Simulation summary

We ran HISS on a near-interface Si vacancy in SiO<sub>2</sub>/Si<sub>0.75</sub>Ge<sub>0.25</sub>(110) with the Si<sub>0.75</sub>Ge<sub>0.25</sub> strained to match Si (8.7 Å from interface 1 on the Si<sub>0.75</sub>Ge<sub>0.25</sub> side, site with 4 Si neighbors) (remark: one site in one model; one charge is only metastable; the defect moves or rebonds away from this site; a nearby site is lower; a lower state of another sort isn't counted; its rebonding leaves an atom further out short of a bond; not converged with the cell's size; the same calculation in HSE06 missed its lab check) and found that its -2/-3 trap level above the Si<sub>0.75</sub>Ge<sub>0.25</sub> valence band edge is 1.22 eV.

We ran HISS on Zn on Si's site near the interface of pseudomorphic Si0.75Ge0.25 on Si(001) (2.0 Å into the Si from interface 1, at a site bonded to 4 Si) (remark: one site in one model; the same calculation in HSE06 missed its lab check) and found that its 0/-1 trap level above the Si<sub>0.75</sub>Ge<sub>0.25</sub> valence band edge is 0.07 eV and its -1/-2 trap level above the Si<sub>0.75</sub>Ge<sub>0.25</sub> valence band edge is 0.56 eV.